Calculated properties

## Ni6ZrSi6 (P6/mmm)
PBEsol results
DOS within ~0.4 eV of E_F: 0.565 states/eV per atom

## Mn4Mg3O7 (Immm)
PBEsol results
DOS within ~0.4 eV of E_F: 0.278 states/eV per atom
DOS spin polarization near E_F: 13.57 %
largest on-site spin moment: 4.226 μ_B

## Nb8As3P5 (Cm), biaxially strained by +2% in the (001) plane
r2SCAN results
remark: doubtful: the average over energy may be far from the value at the Fermi level itself, and can even change the other way
DOS within ~0.4 eV of E_F: 0.256 states/eV per atom

## Si8CGe7 (Amm2), +1% uniaxial strain along [100]
LDA results
DOS within ~0.4 eV of E_F: 0.071 states/eV per atom

## ReMoS4 (P-3m1)
PBE+D3(BJ) results
DOS within ~0.4 eV of E_F: 0.461 states/eV per atom

## Zr5HfN6 (C2/m), [010]–[001] shear strain: +3%
PBEsol results
DOS within ~0.4 eV of E_F: 0.301 states/eV per atom
E_strained − E_unstrained: 5.673 meV atom⁻¹
σ_shear: 5.070 GPa

## NbC (niobium carbide) (P63mc)
PBEsol results
DOS within ~0.4 eV of E_F: 0.516 states/eV per atom

## CuGaO2 (copper gallium oxide) (P3m1), biaxially strained by -1% in the (0001) plane
PBE+D3(BJ) results
DOS within ~0.4 eV of E_F: 0.387 states/eV per atom
DOS spin polarization near E_F: -21.27 %
largest on-site spin moment: 0.276 μ_B